Computed values

According to HSE06, hexagonal PdNi₅(10-10) surface (P-62m, #189) (slab thickness = 11.3 Å) has an average DOS within approximately ±0.2 eV of the Fermi level of 0.218 states/eV per atom, a spin polarisation in the vicinity of the Fermi level of 9.56 % and a highest spin moment of any atom of 1.039 Bohr magnetons.
At the GGA-PBEsol level, tetragonal Fe₅Ir(101) surface (P4/mmm, #123) (slab thickness = 10.7 Å) shows an average DOS within approximately ±0.2 eV of the Fermi level of 1.111 states/eV per atom, a spin polarisation in the vicinity of the Fermi level of 3.46 % and a highest spin moment of any atom of 2.923 Bohr magnetons.
According to HSE06, the (101) surface of CaMg5La4 (P4/mmm) (15.4 Å film) has an average DOS within approximately ±0.2 eV of the Fermi level of 0.796 states/eV per atom.
At the r²SCAN level, the (010) surface of MnCr2WO8 (Cmmm) (9.6 Å film) (remark: not the ground state) shows an average DOS within approximately ±0.2 eV of the Fermi level of 0.145 states/eV per atom, a spin polarisation in the vicinity of the Fermi level of 100 % and a highest spin moment of any atom of 3.095 Bohr magnetons.
At the r²SCAN+rVV10 level, hexagonal Mg₆ZnIn₂(10-10) surface (P-62m, #189) (slab thickness = 7.0 Å) shows an average DOS within approximately ±0.2 eV of the Fermi level of 0.416 states/eV per atom.
According to HSE03, the (110) surface of Hf5Te4 (I4/m) (15.0 Å film) has an average DOS within approximately ±0.2 eV of the Fermi level of 0.454 states/eV per atom.
According to r²SCAN, the (100) surface of WMo2O6 (P42/mnm) (7.4 Å film) has an average DOS within approximately ±0.2 eV of the Fermi level of 0.415 states/eV per atom.
According to MS0, a film, in (001) orientation, of ZrAg₄ (~14 Å thick ({110} of the parent cubic lattice), outermost Ag replaced by Au) has an average DOS within approximately ±0.2 eV of the Fermi level of 0.413 states/eV per atom.
According to GAM, monoclinic Ba₂Cu₄Zn₅(001) surface (C2/m, #12) (slab thickness = 18.7 Å) has an average DOS within approximately ±0.2 eV of the Fermi level of 0.486 states/eV per atom.
According to HSE06, tetragonal Ta₄FePt(101) surface (P4/mcc, #124) (slab thickness = 7.9 Å) has an average DOS within approximately ±0.2 eV of the Fermi level of 0.602 states/eV per atom.
According to MS-B86bl, orthorhombic PbO₂(100) surface (Pnma, #62) (slab thickness = 16.3 Å) has an average DOS within approximately ±0.2 eV of the Fermi level of 0.145 states/eV per atom.
According to r²SCAN+D3(BJ), WSeTe (C2/m) has an average DOS within approximately ±0.2 eV of the Fermi level of 0.223 states/eV per atom.
According to r²SCAN+rVV10, rhombohedral NiI₃ (R-3, #148) (remark: doubtful: the cells may differ in a second way, such as a distortion that only some of them made, so their differences needn't come from the stated change) has an average DOS within approximately ±0.2 eV of the Fermi level of 0.858 states/eV per atom.
At the r²SCAN+SOC level, tetragonal Np(100) surface (P4/nmm, #129) (slab thickness = 11.4 Å) shows an average DOS within approximately ±0.2 eV of the Fermi level of 2.657 states/eV per atom.
At the r²SCAN+SOC level, tetragonal Au₃Ag₂(110) surface (I4/mmm, #139) (slab thickness = 6.1 Å) (remark: doubtful) shows an average DOS within approximately ±0.2 eV of the Fermi level of 0.286 states/eV per atom.
At the GGA-PBEsol level, tetragonal NbAu (P4/mmm, #123) shows an average DOS within approximately ±0.2 eV of the Fermi level of 0.881 states/eV per atom and a mean Fermi speed of 5.488 10⁵ m/s.